{"compound": "clean InSb (110) facet", "system": "reaction GaCl3(g) → GaCl2* + Cl* (dissociative adsorption; GaCl2 goes to the Sb atom and Cl to the In atom) at two bonded surface atoms (bare In and bare Sb), periodic surface cell, 1.80 nm²", "method": "r2SCAN+rVV10", "remark": "not checked against measurements", "E_ads of the unreacted molecule (negative = bound) [eV]": -2.06, "energy change on going from the separated reactants to the product [eV]": -1.61}
{"compound": "polar orthorhombic HfO2", "space_group": "Pca21, #29", "system": "W on the Hf site, charge -3, spin 1/2, about C1 symmetry, nucleus: W with 5 O at 2.03 to 2.32 Å and 1 Hf at 2.92 Å, part of the defect and with the most spin", "method": "r2SCAN on HSE06 geometries", "remark": "transition-metal guests' couplings missed their lab check; the electron may be partly the host's own; the orbital term is left out, and may be large; the isotropic part lacks core polarization; in a test radical the isotropic part was over 25% off the all-electron value", "anisotropic ¹⁸³W hyperfine coupling constant b (A∥ = a + 2b) [MHz]": -20.4}
{"compound": "unpassivated germanium (100) in the p(2×2) tilted-dimer structure", "system": "surface Ge atom (bonded to 3 Ge, and to Al of the adsorbate; 0.3 Å below the adsorbate-free surface's top heavy atom) beside intact adsorbed AlCl3, adsorption density 0.78 nm⁻²", "method": "HSE06 ΔSCF on r2SCAN+rVV10 geometries", "remark": "its lab check passed, but had no case like this; a 3p hole stands in for the 3d one", "Ge 3d5/2 core ionization energy (relative to the vacuum level of the surface with no adsorbate, calibrated using one experimental peak) [eV]": 33.68, "Ge 3d5/2 relative binding energy (substrate line set to zero) [eV]": -0.14}
{"compound": "(100) surface of molybdenum, initially bare, with 7.6 sulfur atoms added per square nanometer", "system": "recoil ejection of S from the surface, S knocked outward at 0° to the surface normal, no atom higher, 5 S-Mo bonds to the substrate, 0.79 nm² supercell at 0 K", "method": "r2SCAN molecular dynamics", "remark": "this method missed its lab check on differences between elements' cohesive energies", "threshold recoil energy E_th [eV]": 5.71, "ratio of threshold recoil energy to frozen-atom removal energy": 1.03}